DFT results

When a (1 1 0)-oriented cubic PdAuIn2 surface [Fm-3m] (4.7-Å-thick slab) is calculated with r2SCAN+rVV10, the surface energy γ is 0.8 J/m2.

When Pt-site Co in cubic BaSrPt [F-43m] (1 out of 8) is calculated with mBEEF (remark: doubtful: it includes the strain energy of another functional's geometry), the substitutional energy is 3.6 eV.

When a neutral Ag vacancy defect in tetragonal LiSr2AgO4 [P4/mmm] (simulation box of 32 atoms) is calculated with HSE06 (remark: doubtful), the theoretical max. energy gap near E_F is 1.105 eV.

When a nanosheet of hexagonal ordered GaTe0.5Se0.5 [P63mc] (2-layer stack) is calculated with PET-MAD-S 1.6+D3(BJ) (machine-learned potential), the cleaving energy is 0.3 J/m2.

We ran LDA on Hg substituting for Cd (next to 3 S and 1 Se) in Mg3Cd3S2Se4 [P3m1] (1 in 12) (remark: doubtful: it includes the strain energy of another functional's geometry) and found that its substitutional energy is 0.8 eV.

When a neutral C vacancy defect in trigonal Ti5NbCN5 [P3m1] (48-site supercell, all Δμ = 0 relative to the elemental phases) is calculated with PBEsol, the E_form is 1.1 eV.

We ran TM on a (1 0 1)-oriented tetragonal Mg4NiCu surface [P4/mcc] (6.0-Å-thick slab) (remark: doubtful: it includes the strain energy of another functional's geometry) and found that its surface energy γ is 1.3 J/m2.

We ran r²SCAN on the (110) surface of half-Heusler TiIrAs [F-43m] (6.2 Å film) and found that its ⟨d_NN⟩ is 2.489 Å, its separation of the film's two opposite outermost atomic planes is 4.382 Å and its minimum distance between any two atoms is 2.434 Å.

When the (10-10) surface of Ca3MnGa3Ge2 [P-62m] (12.0 Å film) is calculated with r²SCAN, the ⟨d_NN⟩ is 2.778 Å, the separation of the film's two opposite outermost atomic planes is 11.18 Å and the minimum distance between any two atoms is 2.651 Å.

We ran PBEsol+DMFT on triclinic ordered Mo0.5W2.5FeS4 [P1] and found that its theoretical band gap E_g is 0.0 eV.

We ran HSE06 on a (1 0 0)-oriented tetragonal YMnGe surface [P4/nmm] (11.8-Å-thick slab) (remark: doubtful: it includes the strain energy of another functional's geometry) and found that its surface energy γ is 1.6 J/m2.

When monoclinic ordered Bi2S0.5Se2.5 [Cm] is calculated with PET-MAD-S 1.6+D3(BJ) (machine-learned potential), the bulk modulus is 34 GPa.

We ran HSE06 on tetragonal SrInBi2 [P4/mmm] and found that its density of states within about 0.4 eV of the Fermi energy is 0.417 states/eV per atom.

We ran WC on B1 CdO and found that its density of states within about 0.4 eV of the Fermi energy is 0.309 states/eV per atom.

We ran GAM on rhombohedral BaSrPbV2O8 [R3m] (remark: doubtful: the cell and its end members may not have kept one structure) and found that its excess enthalpy over a mechanical mixture of R-3m Ba2SrV2O8 and R-3m SrPb2V2O8 is -3.251 meV atom⁻¹.

We ran HISS on a (1 0 0)-oriented tetragonal Rb2CdF2Cl2 surface [I4/mmm] (9.1-Å-thick slab) and found that its theoretical smallest direct gap is 6.021 eV.

We ran LDA on Al-site Zn in monoclinic Ni5Al2Ge [C2/m] (1 out of 8) (remark: doubtful: the average over energy may be far from the value at the Fermi level itself, and can even change the other way) and found that its density of states within about 0.4 eV of the Fermi energy is 0.581 states/eV per atom.

When a neutral N self-interstitial in hexagonal HfNb2WN4 [P-6m2] (simulation box of 32 atoms) is calculated with LAK, the density of states within about 0.4 eV of the Fermi energy is 0.289 states/eV per atom.

We ran PBEsol on hexagonal GdPd2Ga3 [P6/mmm] and found that its magnetic moment per atom is 1.2 μB per atom.

When a (1 0 0)-oriented orthorhombic Cd3STe2 surface [Imm2] (11.1-Å-thick slab) is calculated with HSE06, the surface energy γ is 0.3 J/m2.

When Ca-site K (site 1 of 2) in monoclinic Ca3V2O8 [C2/m] (doped with 8.33% potassium) is calculated with LDA (remark: doubtful), the M_tot per cell is 0.210 μ_B and the maximum local spin moment is 0.028 μ_B.

We ran HSE06 on a neutral Se vacancy defect (site 3 of 3) in rhombohedral Cd5HgSSe5 [R3] (24-site supercell, all Δμ = 0 relative to the elemental phases) (remark: doubtful: it includes the strain energy of another functional's geometry) and found that its E_form is 2.6 eV.

When orthorhombic TaMoS2Se2 [Pmc21] is calculated with rVV10, the density of states within about 0.4 eV of the Fermi energy is 0.532 states/eV per atom.

When the (10-10) surface of TiPo [P63/mmc] (9.7 Å film) is calculated with N12 (remark: doubtful: it includes the strain energy of another functional's geometry), the surface energy γ is 0.5 J/m2.

We ran optB88-vdW on the (001) surface of MnAu2Sn6 [Immm] (14.3 Å film) (remark: doubtful) and found that its density of states within about 0.2 eV of the Fermi energy is 0.479 states/eV per atom.

We ran HSE12 on trigonal Pb2CdSe3 [P-3m1] and found that its theoretical smallest direct gap is 1.205 eV.

We ran PBEsol on a (1 1 0)-oriented tetragonal PdNi4Cu4 surface [I4/mmm] (10.7-Å-thick slab) and found that its magnetic moment per atom is 0.2 μB per atom.

When a (10-11)-oriented trigonal Nb10Ge7 surface [P-31m] (8.4-Å-thick slab) is calculated with HSE06, the theoretical band gap E_g is 0.0 eV.

We ran HSE06 on a (0 1 0)-oriented monoclinic La3GaSi surface [P21/m] (7.3-Å-thick slab) and found that its work function is 3.3 eV.

When a (10-10)-oriented trigonal MnIr3Al2 surface [P-3m1] (3.7-Å-thick slab) is calculated with optB88-vdW, the theoretical band gap E_g is 0.0 eV.

When undoped Mo2RuSe4 (Chevrel phase, R-3) is measured, the band gap is 1.3 eV. We ran PBEsol on W substituting for Mo (site 1 of 2) in Mo2RuSe4 [P-1] (1 in 8) and found that its theoretical max. energy gap near E_F is 0.359 eV and its theoretical HOMO-LUMO gap is 0.359 eV.

We ran SevenNet-0 (machine-learned potential) on orthorhombic CuSbS [Pnma] (remark: without LO-TO splitting) and found that its top zone-centre optical mode is 302 cm-1.